DFT results

Ca2SnZn (space group P4/mmm, No. 123) by r2SCAN → volume 26.5 Å³/atom